First-principles data

an O vacancy with added H near the interface of HfO2 on Si(001), 0.3 Å into the amorphous HfO2 from interface 1, the upper (001) face of Si against HfO2; r2SCAN (remark: one site in one model; the defect moves or rebonds away from this site; a nearby site is lower; the passivant doesn't stay bonded at the defect; includes a wider rearrangement of the stack; not checked against measurements); binding energy (positive if bound) relative to interstitial H 6.9 Å into the amorphous HfO2 (Fermi level at the VBM of Si) 1.55 eV; binding energy (positive if bound) relative to interstitial H 6.9 Å into the amorphous HfO2 (Fermi level at mid-gap of Si) 0.80 eV